Calculated properties

amorphous indium-gallium oxide (1:1 In:Ga), Ga atom (bonded to 4 O; 3.19 Å from the defect) at interstitial H (charge -1; as a hydroxyl; nearest metals Ga at 2.6 Å, In at 2.6 Å, In at 2.6 Å, Ga at 3.1 Å and In at 3.2 Å); LAK on r2SCAN geometries (remark: such values missed their lab check; a learned potential made the glass; it may ionize in a larger cell; metals trap two of the electrons, and in HSE06 such forms are almost never as stable as charge +1; includes a lasting rearrangement of the glass); ⁷¹Ga quadrupolar coupling constant C_Q: -20.6 MHz
amorphous gallium-zinc oxide (1:1 Ga:Zn), Ga atom (bonded to 4 O at 1.85 to 1.87 Å), quenched structure 5, no defects; r2SCAN with semicore states (remark: such values missed their lab check; a learned potential made the glass); ⁷¹Ga quadrupolar coupling constant C_Q: 7.9 MHz
amorphous oxide with a metal composition of In:Ga:Zn = 3:2:1, Ga atom (bonded to 4 O at 1.79 to 1.86 Å), quenched structure 4, no defects; r2SCAN with semicore states (remark: such values missed their lab check; a learned potential made the glass); ⁷¹Ga quadrupolar coupling constant C_Q: 11.5 MHz
non-crystalline Ga2O3, Ga atom (bonded to 4 O; to 5 O without the defect; 3.89 Å from the defect) at an O vacancy holding one H (charge +1; as H on metal; the missing O was bonded to 3 Ga; nearest metals Ga at 1.9 Å, Ga at 2.2 Å, Ga at 2.2 Å, Ga at 3.2 Å and Ga at 3.4 Å); LAK on r2SCAN geometries (remark: such values missed their lab check; a learned potential made the glass); ⁷¹Ga quadrupolar coupling constant C_Q: 11.0 MHz
amorphous In-Ga oxide (In:Ga = 1:5), Ga atom (bonded to 5 O at 1.91 to 2.17 Å), defect-free, quenched sample 8; LAK on r2SCAN geometries (remark: such values missed their lab check; a learned potential made the glass); ⁷¹Ga quadrupolar coupling constant C_Q: 16.7 MHz
amorphous oxide with a metal composition of In:Ga:Zn = 2:1:3, Ga atom (bonded to 4 O; 3.38 Å from the defect) at an O vacancy (charge 0; the missing O was bonded to 2 In and 1 Zn; nearest metals In at 2.0 Å, Zn at 2.3 Å, In at 2.6 Å, Zn at 2.6 Å and In at 3.0 Å); LAK on r2SCAN geometries (remark: such values missed their lab check; a learned potential made the glass; it may ionize in a larger cell); ⁷¹Ga quadrupolar coupling constant C_Q: 18.8 MHz
amorphous gallium-zinc oxide (2:1 Ga:Zn), Ga atom (bonded to 4 O; 3.67 Å from the defect) at interstitial H (charge -1; as H on metal; nearest metals Ga at 1.6 Å, Ga at 2.7 Å, Zn at 2.8 Å, Zn at 3.0 Å and Ga at 3.0 Å); LAK on r2SCAN geometries (remark: such values missed their lab check; a learned potential made the glass; usually not the lowest form at this charge; includes a lasting rearrangement of the glass); ⁷¹Ga quadrupolar coupling constant C_Q: -15.8 MHz
amorphous In-Ga-Zn oxide (In:Ga:Zn = 2:3:1), Ga atom (bonded to 4 O at 1.81 to 1.95 Å), defect-free, quenched sample 7; r2SCAN with semicore states (remark: such values missed their lab check; a learned potential made the glass); ⁷¹Ga quadrupolar coupling constant C_Q: -29.1 MHz
amorphous In-Ga-Zn oxide (In:Ga:Zn = 3:1:1), Ga atom (bonded to 4 O at 1.81 to 1.89 Å), defect-free, quenched sample 5; r2SCAN with semicore states (remark: such values missed their lab check; a learned potential made the glass; the sign means little, as η is near 1); ⁷¹Ga quadrupolar coupling constant C_Q: 15.3 MHz
amorphous gallium-zinc oxide (5:1 Ga:Zn), Ga atom (bonded to 4 O at 1.82 to 1.89 Å), quenched structure 8, no defects; r2SCAN with semicore states (remark: such values missed their lab check; a learned potential made the glass); ⁷¹Ga quadrupolar coupling constant C_Q: 14.7 MHz
amorphous indium-gallium oxide (2:1 In:Ga), Ga atom (bonded to 4 O; to 5 O without the defect; 2.07 Å from the defect) at an O vacancy holding one H (charge -1; as H on metal; the missing O was bonded to 3 In and 1 Ga; nearest metals In at 1.9 Å, Ga at 2.1 Å, In at 2.1 Å, In at 2.6 Å and In at 3.3 Å); LAK on r2SCAN geometries (remark: such values missed their lab check; a learned potential made the glass; the structure isn't a minimum in HSE06; it may ionize in a larger cell; metals trap two of the electrons, and in HSE06 such forms are almost never as stable as charge +1); ⁷¹Ga quadrupolar coupling constant C_Q: 19.8 MHz
amorphous indium-gallium oxide (1:2 In:Ga), Ga atom (bonded to 5 O and 1 H; to 5 O without the defect; 2.11 Å from the defect) at an O vacancy with one H 4.3 Å away (charge +1; as H on metal; the missing O was bonded to 1 In and 2 Ga; the metals nearest to the vacant site are Ga at 1.9 Å, In at 2.0 Å, Ga at 2.3 Å, In at 2.9 Å and Ga at 3.5 Å); HSE06 on r2SCAN geometries (remark: such values missed their lab check; a learned potential made the glass); ⁷¹Ga quadrupolar coupling constant C_Q: -20.7 MHz
amorphous indium-gallium oxide (3:1 In:Ga), Ga atom (bonded to 5 O; 3.61 Å from the defect) at an O vacancy (charge 0; the missing O was bonded to 3 In; nearest metals In at 1.6 Å, In at 2.2 Å, In at 2.6 Å, In at 2.8 Å and Ga at 3.0 Å); LAK on r2SCAN geometries (remark: such values missed their lab check; a learned potential made the glass); ⁷¹Ga quadrupolar coupling constant C_Q: 22.7 MHz
amorphous oxide with a metal composition of In:Ga:Zn = 1:4:1, Ga atom (bonded to 4 O at 1.81 to 1.90 Å) (the 3rd highest in coupling of 3 such), quenched structure 6, no defects; r2SCAN with semicore states (remark: such values missed their lab check; a learned potential made the glass; the sign means little, as η is near 1); ⁷¹Ga quadrupolar coupling constant C_Q: -18.4 MHz
amorphous oxide with a metal composition of In:Ga:Zn = 4:1:1, Ga atom (bonded to 5 O; 3.62 Å from the defect) at an O vacancy holding one H (charge +1; as H on metal; the missing O was bonded to 3 In; nearest metals In at 2.1 Å, In at 2.3 Å, In at 2.5 Å, In at 3.1 Å and In at 3.2 Å); r²SCAN (remark: such values missed their lab check; a learned potential made the glass); ⁷¹Ga quadrupolar coupling constant C_Q: -15.1 MHz; asymmetry ηQ of the quadrupole coupling tensor: 0.82
amorphous oxide with a metal composition of In:Ga:Zn = 1:3:6, Ga atom (with a share of the trapped electrons; neighbours O at 1.86, 1.87 and 1.94 Å; nearest metal Ga at 2.47 Å; 3.95 Å from the defect) at interstitial H (charge -1; as a hydroxyl; nearest metals Zn at 2.4 Å, In at 2.6 Å, Ga at 2.6 Å, Ga at 2.6 Å and Zn at 2.7 Å); LAK on r2SCAN geometries (remark: such values missed their lab check; a learned potential made the glass; metals trap two of the electrons, and in HSE06 such forms are almost never as stable as charge +1); ⁷¹Ga quadrupolar coupling constant C_Q: -17.7 MHz; asymmetry ηQ of the quadrupole coupling tensor: 0.49